Calculated properties

cubic Ni3CuN in No. 221 / HSE / lowest optical phonon frequency at Γ (imaginary shown as negative): 165.1 cm-1
trigonal RuTeF in No. 156 / r2SCAN+rVV10 / lowest optical phonon frequency at Γ (imaginary shown as negative): 146.5 cm-1
Bi4Se3O4 in Amm2, -3.6% biaxial strain in the (010) plane, other dimensions held / HSE / lowest optical phonon frequency at Γ (imaginary shown as negative): 39.88 cm-1
monoclinic PtS2Cl2 in No. 12, +1.6% axial strain in the [010] direction / rVV10 / lowest optical phonon frequency at Γ (imaginary shown as negative): 96.70 cm-1
CaInVF6 in P312, -0.75% uniaxial strain along [0001] / HSEsol / lowest optical phonon frequency at Γ (imaginary shown as negative): 53.07 cm-1
tetragonal MgSnO2 in No. 107, +1% (100) biaxial strain / PET-OMat-S+D3(BJ) (machine-learned potential) / lowest optical phonon frequency at Γ (imaginary shown as negative): 203.2 cm-1
tetragonal HfAu2Zn in No. 123 / GGA-PBEsol / lowest optical phonon frequency at Γ (imaginary shown as negative): 71.82 cm-1 / basal-plane ρe-ph at 300 K: 14.08 uOhm cm / c-axis resistivity due to electron-phonon scattering at 300 K: 21.41 uOhm cm / electron-phonon coupling constant λ: 0.562 / electron mean free path (EMFP) at 300 K: 6.436 nm
orthorhombic ordered MgS0.6Se0.2Te0.2 in No. 44, +2.25% shear, axes [100] and [010] / GGA-PBEsol / lowest optical phonon frequency at Γ (imaginary shown as negative): 44.39 cm-1 / mean high-frequency relative permittivity: 4.657 / long-wavelength refractive index n∞ averaged over polarisation directions: 2.158
MnHfCl6 in R-3 / HSE / lowest optical phonon frequency at Γ (imaginary shown as negative): 83.04 cm-1
hcp elemental silver, -2% (11-20) biaxial strain / GFN1-xTB (tight binding) / lowest optical phonon frequency at Γ (imaginary shown as negative): 68.00 cm-1
tetragonal MoIr2CuAl4 in No. 99 / GGA-PBEsol / lowest optical phonon frequency at Γ (imaginary shown as negative): 82.26 cm-1
tetragonal Y4Au3Cd in No. 123, constrained to the Y4Au3Zn lattice / r²SCAN / lowest optical phonon frequency at Γ (imaginary shown as negative): 41.80 cm-1
orthorhombic gallium orthoniobate in No. 63 / PET-MAD-S 1.6 (machine-learned potential) / lowest optical phonon frequency at Γ (imaginary shown as negative): 123.7 cm-1
rhombohedral YZrSb2 in No. 166 / r²SCAN / lowest optical phonon frequency at Γ (imaginary shown as negative): 123.3 cm-1
trigonal Ba3OS2 in No. 164, +2.4% axial strain in the [1-100] direction / GGA-PBEsol / lowest optical phonon frequency at Γ (imaginary shown as negative): 25.01 cm-1
orthorhombic Sb4O4TeS in No. 65 / HSE / lowest optical phonon frequency at Γ (imaginary shown as negative): -135.7 cm-1